Simulation summary

Within HISS, a missing Si atom near the SiO₂/4H-SiC(1-100) interface (4-fold C-coordinated site in 4H-SiC, 5.5 Å away from interface 1) (remark: one site in one model; the same calculation in HSE06 missed its lab check) is found to have a thermodynamic charge-state transition energy (-1/-2) measured from the valence band top of 4H-SiC of 2.96 eV and a thermodynamic charge-state transition energy (-2/-3) measured from the valence band top of 4H-SiC of 3.36 eV.